DFT results

r2SCAN+rVV10 gives 2-atom Re nucleus on a W(110) substrate (most favorable lying-down configuration) a shortest Re-Re distance in the cluster of 2.64 angstrom, a d_min(W_surf) of 2.42 angstrom, a sum of the Bader charges of the cluster atoms of -0.98 e, a sum of the Hirshfeld spin moments of the cluster atoms of 0.0 μB and a binding energy of the cluster to the surface, relative to the free cluster in the same frozen geometry (positive if bound) of 12.18 eV.
HSE06 ΔSCF predicts that a Si atom (bonded to 1 O at 1.70 Å and 2 Si at 2.38 to 2.39 Å; 0.0 Å from the defect's centre; 0.3 Å into the Si from the interface) at a Si dangling bond (backed by two Si and one O) (charge -1; 0.3 Å into the Si from the interface) in a stack of (001)Si/HfO2 structure (remark: atoms' shifts narrowly missed their lab check; one small model of the interface; the frozen core made Si's shifts 12% too large in test molecules) has a silicon 2p core-electron binding energy relative to its average inside the Si with the defect absent of -0.60 eV.
r2SCAN gives an O atom (bonded to 1 In, 1 Ga and 1 Zn; 3.46 Å from the defect) at interstitial H (charge -1; as H on metal; nearest metals Zn at 1.6 Å, Zn at 1.7 Å, Ga at 2.7 Å, In at 2.9 Å and In at 3.3 Å) in InGaZnO4 quenched into the amorphous state at 3 K ps⁻¹ (remark: such values missed their lab check; a learned potential made the glass; usually not the lowest form at this charge) a C_Q (e²qQ/h) of ¹⁷O of 5.45 MHz and an EFG asymmetry parameter η of 0.28.
rev-vdW-DF2 predicts that MoOCl4 adsorbed on the clean TiN(100) surface (associative (non-dissociative) adsorption at 0.86 nm⁻²) (remark: partly dissociated, with a bond stretched by over 18%) has a minimum O-Ti distance between adsorbate O and surface Ti of 1.92 angstrom.
HSE06 predicts that a Hg-for-Si substitution (HgSi) in zinc-blende SiGe (ordered alloy, total magnetic moment 2 μB for q = 0 and 1 μB for q = -1) (remark: the spin is unsure; other motions may carry the capture; the carrier changes its orbital on the way; such barriers missed their lab check, and real ones can be far lower) has a Marcus barrier height for hole trapping at the defect with charge -1 of 0.14 eV.
transition-state theory on rev-vdW-DF2//r2SCAN+rVV10 predicts that hexamethyldisilazane adsorbed on bare Cu(111) surface (supercell area of 0.88 nm²) (remark: this method missed its lab check on desorption; crowded by its periodic images) has an Arrhenius E_des for intact molecular desorption at 250 °C of 0.59 eV, a log10(k_des/s⁻¹) for molecular desorption at 150 °C of 9.2, a log10(k_des/s⁻¹) for molecular desorption at 250 °C of 10.6, a log10(k_des/s⁻¹) for molecular desorption at 350 °C of 11.5 and a log10(k_des/s⁻¹) for molecular desorption at 450 °C of 12.1.
RPBE//rev-vdW-DF2 gives the reaction Ti(N(CH3)2)3(Cp)* → Ti(N(CH3)2)2(Cp)* + N(CH3)2* on Si-terminated C54-TiSi2(111) a saddle-point energy with respect to the gaseous reactant of 1.12 eV.
ωB97M-V//ωB97X-D3(BJ) gives dissociative electron attachment to gas-phase SbO2Cl yielding O⁻ and SbOCl (remark: not checked against measurements) a thermochemical threshold at 0 K of 0.57 eV.